Computed values

MnRh4Ir (space group #65) by DFT-r2SCAN → nearest-neighbour Mn–Rh distance 2.68 Å, nearest-neighbour Rh–Ir distance 2.68 Å, closest Rh–Rh contact distance 2.68 Å
Gd3AlO (space group #221) by DFT-r2SCAN → optical reflectivity R at 450 nm 50 %, optical reflectivity R at 550 nm 55 %, optical reflectivity R at 633 nm 62 %, optical reflectivity R at 650 nm 62 %